HSE06 on r²SCAN geometries predicts that a Zn atom (bonded to 4 O; 3.40 Å from the defect) at an O vacancy holding one H (charge +1; as H on metal; the missing O was bonded to 2 Ga and 1 Zn; nearest metals Ga at 1.8 Å, Ga at 2.1 Å, Ga at 3.2 Å, Zn at 3.4 Å and Zn at 3.4 Å) in amorphous InGaZnO_x (In/Ga/Zn molar ratio 1/1/2) (remark: such values missed their lab check; a learned potential made the glass; includes a lasting rearrangement of the glass) has a ⁶⁷Zn NMR quadrupolar coupling parameter C_Q of -19.5 MHz. a collision-limit estimate on CCSD(T)//PBE0-D3(BJ) predicts that the gas-phase reaction Hf(OH) → Hf + OH (remark: not checked against measurements; spin-orbit coupling is treated only roughly) has a log10 of the upper limit to the high-pressure-limit rate constant (s⁻¹) at 200 °C of -44.2, a log10 of the upper limit to the high-pressure-limit rate constant (s⁻¹) at 300 °C of -33.8 and a log10 of the upper limit to the high-pressure-limit rate constant (s⁻¹) at 400 °C of -26.5. r²SCAN+rVV10 predicts that an α-In2Se3-type monolayer of Ga2S3 in its polar form (the polar form is taken with its fourfold metal below and sixfold above, doped by two symmetric gates, carriers at 300 K, atoms held fixed, steps are vacuum above minus below, each extrapolated to the plane midway between the outermost atoms) (remark: not checked against measurements) has a step in electrostatic potential with 10×10¹³ free holes per cm² of -1310.9 mV, a step in electrostatic potential with 3×10¹³ free holes per cm² of -1513.3 mV, a step in electrostatic potential with 1×10¹³ free holes per cm² of -1568.7 mV, a potential step at zero carrier density of -1596.2 mV, a ΔV at n_e = 1×10¹³ cm⁻² of -1596.5 mV and a ΔV at n_e = 3×10¹³ cm⁻² of -1594.1 mV. HSE06 ΔSCF on r²SCAN geometries predicts that the metal atom (of those within 4 Å) whose 1s level changes most at an O vacancy (charge +2) in amorphous In-Zn oxide (In:Zn = 2:1) (remark: not checked against measurements; a learned potential made the glass; some sites include a lasting rearrangement of the glass) has an In 3d ΔBE spread (1σ over the 5 selected sites that are In) of 0.12 eV. r2SCAN meta-GGA gives an O atom (bonded to 2 In and 1 Ga; 3.55 Å from the defect) at an O vacancy (charge +2; the missing O was bonded to 2 In and 1 Ga; nearest metals In at 2.1 Å, In at 2.2 Å, Ga at 2.2 Å, In at 3.2 Å and In at 3.9 Å) in amorphous In-Ga-Zn oxide (In:Ga:Zn = 4:1:1) (remark: such values missed their lab check; a learned potential made the glass) a C_Q(¹⁷O) of 4.78 MHz and an electric field gradient asymmetry parameter of 0.53. transition-state theory on HSE06-D3(BJ)//r²SCAN+rVV10 predicts that the reaction O-H* + MoOF4 → O-MoF4(OH)* on amorphous HfO2 film surface with an areal OH density of 6.7/nm² (1.19 nm² supercell, gas pressure 10 Pa) (remark: r2SCAN+rVV10 missed its lab check on sticking probabilities; a higher saddle may lie on the way; includes a rearrangement of the surface; one patch of a glass that a learned potential made; other bonds change too; the adsorbed molecule has a nearly broken bond; the saddle may be that of another motion; with estimated vibrations) has a log10(k/s⁻¹) from the adsorbed state at 250 °C of 0.1. a mean-field microkinetic model on optB88-vdW//rev-vdW-DF2 (worse than guessing on published processes) gives an AB-type thermal ALD process for NiAl on NiAl(110) terminated by both Al and Ni atoms (A = Ni(Me-amd)2, B = AlH(CH3)2) (doses: 10 Pa for 2 s then 100 Pa for 10 s, with 5 s purges, Me-amd: N,N'-dimethylacetamidinate) (remark: this model missed its lab check; growth from the precursor alone may be false; the precursor already loosens a ligand as it lands; the model has no sink for the precursor's carbon, so any that stays limits growth; saturation is unsure, as dense layers rebuild the surface; self-limited growth, off the film's composition, with solid C favoured) a net Al loading per cycle at T = 100 °C of 0.00 atoms/nm² and a net Ni loading per cycle at T = 100 °C of 0.62 atoms/nm². DFT (PBEsol) gives NaCl-type AlN with 4.17% Zn and 2.08% V substitution on the cation sublattice (0 GPa, Al45Zn2VN48 quasirandom supercell, single configuration) (remark: not checked against measurements) a unit-cell edge length a of 4.060 Å. DFT (PBEsol) gives Sc-substituted GaN (layered hexagonal, no buckling allowed, 25 cation% Sc in total, packed plane by plane into adjoining basal planes) (supercell of Ga36Sc12N48, σ_ij = 0 for all components) (remark: not checked against measurements) a relative energy with respect to the wurtzite phase of 292.6 meV per formula unit. ωB97X-D3(BJ) gives gaseous WBr3 (name: tungsten tribromide) a central atom–ligand distance d(W–Br) of 2.385 Å and a Br-W-Br bond angle of 120 °. r2SCAN meta-GGA predicts that O at the Ru/Ti coincidence interface (Ru(0001) ∥ Ti(0001)) (substituting for Ru 1.3 Å from the interface plane, towards the Ti, one solute atom per 1.01 nm², matched at 16:13 surface cells, rotated by 13.9°, Ti strained by 2.2% and 2.2%) (remark: not checked against measurements; an idealized interface, with no sites tried inside the Ti; a lower structure may exist; the solute relaxes over 1 Å off that site) has a segregation energy relative to an interstitial site in bulk Ru (negative = favorable segregation) of -4.23 eV. r2SCAN meta-GGA gives O in an interstitial site at the commensurate Al3Sc(111)/TaN(0001) interface, TaN in the WC-type structure with N termination (Γ = 1/0.87 atoms/nm², 1:4 interface supercell, twisted by 0°, TaN lattice strained -1.6% and -1.6%) (remark: this method missed its lab check; an idealized interface, with no sites tried inside the TaN; the fracture surfaces are metastable; the conductor would break within itself first) a Δ(2γ_int) per solute atom in the Rice-Wang model, solute on the TaN fracture surface (negative = embrittling) of 1.08 eV and a change in work of separation per unit area, solute on the TaN fracture surface of 0.20 J/m2. optB86b-vdW on r²SCAN geometries gives interstitial Ag in Ti2N in P42/mnm (remark: not checked against measurements) a solution energy of Ag relative to bulk Ag of 5.16 eV. PBEsol on HSE06 geometries predicts that the model's 4 In atoms bonded to five O in the amorphous InGaZn4O7 in a stack of amorphous Al2O3 on amorphous InGaZn4O7 (remark: atoms' shifts narrowly missed their lab check; one small model of the interface) has an avg. initial-state In 3d CLS vs. mean BE in the a-InGaZn4O7 interior of 0.20 eV, a lowest initial-state shift ΔE_B of the In 3d level relative to its mean in the interior of the amorphous InGaZn4O7 of -0.04 eV and a highest initial-state In 3d binding energy shift with respect to the average inside the a-InGaZn4O7 of 0.38 eV. HSE06 hybrid DFT gives the La_{Zn} defect in zinc-blende ZnSe (remark: this method missed its lab check) a highest stable charge state of 1 e and a lowest thermodynamically stable charge state of 0.00 e. r²SCAN ΔSCF on r²SCAN+rVV10 geometries predicts that an O atom (bonded to Mo, and to Ir of the surface) of intact adsorbed MoOCl4 on bare Ir(111) (coverage 0.98 per nm²) (remark: its lab check passed, but had no case like this; partly dissociated, with a bond stretched by over 18%; at best metastable, as a reacted form is lower) has a binding energy of the O 1s photoemission line (zero at the Fermi level, calibrated using one measured line) of 530.12 eV. DFT (PBEsol) gives Ru in No. 194 (pure shear stress on the (0001) plane in the [1-100] direction) (remark: not checked against measurements) a shear strain (engineering) at peak stress of 12.2 %. r2SCAN meta-GGA gives a peroxo species hosting self-trapped holes (charge state +2) in the amorphous phase of Ga2O3 (located within a few Å of an O atom contributing to the VBM, whose bonds to Ga were originally 1.80, 1.87 and 2.13 Å long) (remark: a learned potential made the glass; not checked against measurements, and a related check on crystals missed; one site in one model) a (2+/0) charge transition level below the CBM of 2.44 eV and a (2+/0) charge transition level above the VBM of 0.08 eV. DFT-LDA gives oxygen-doped wurtzite AlN (6.25% of the anion sites) with 2.08% compensating cation vacancies (Al47N45O3 supercell, +2% biaxial strain in the (0001) film plane) (remark: not checked against measurements) a longitudinal sound velocity v_33^D of 10.22 km/s. r²SCAN-D4//rev-vdW-DF2 gives solid Zn4(dmae)4(Me)4 (molecular crystal, sp. gr. P42/n, Z(primitive) = 2) (remark: the same calculation in rev-vdW-DF2 missed its lab check on differences between like compounds; melting and decomposition are ignored; this method overstates metal-organics' vapor pressures, on average over tenfold) a log₁₀[p_vap(25 °C)/Pa] of -6.4, a log₁₀[p_vap(150 °C)/Pa] of 0.6, a log₁₀[p_vap(200 °C)/Pa] of 2.4, a log₁₀[p_vap(250 °C)/Pa] of 3.8 and a T_subl at p_sat = 1 Torr of 465 K. DFT (PBEsol) gives a Mo self-adatom on Mo(110) with 25 at.% Sb in the outermost layer (remark: not checked against measurements; the added element's arrangement is assumed) an E_exch, barrier for swapping with a top-layer atom of 0.445 eV. rev-vdW-DF2 gives Rh(cyclo[CH2CH2CHCHCH2CHCHCH])(EtCp) adsorbed on Rh(211) (remark: some starts fell apart, so it may be short-lived) a shortest Rh(adsorbate)–Rh(surface) bond length of 2.63 Å, a shortest interfacial C–Rh bond, adsorbate C to surface Rh of 2.05 Å, a longest C-C bond length in the adsorbate of 1.54 Å and a maximum Rh-C bond length within the adsorbate of 2.23 Å. LAK with a full core hole on r²SCAN geometries predicts that the O atom (of those within 4 Å) whose 1s level changes most at an O vacancy (charge 0) in amorphous oxide of In and Ga in the atomic ratio 1:1 (remark: such values missed their lab check; a learned potential made the glass; some sites may ionize in a larger cell; some sites aren't minima in HSE06; some sites include a lasting rearrangement of the glass) has an average shift in the center of gravity of the O K-edge absorption spectrum relative to the same atom without the defect (16 sites) of -0.02 eV, an O K-edge absorption centroid shift relative to the same atom without the defect, minimum over 16 sites of -0.37 eV, a change in centroid energy of an atom's O K-edge absorption on introducing the defect, highest of 16 sites of 0.34 eV and a site-to-site variation in the centroid shift of the oxygen K-edge absorption spectrum (1σ, 16 sites) of 0.19 eV. r2SCAN meta-GGA gives a free-standing 0.56 nm thick (10-10) film of MoP in P-6m2 (4 atomic layers, unlike faces with the top one P-terminated) a relaxed interlayer distance between layers 1 and 2 from the top of 1.026 Å, a relaxed interlayer distance between layers 2 and 3 from the top of 1.857 Å and a relaxed interlayer distance between layers 3 and 4 from the top of 0.674 Å.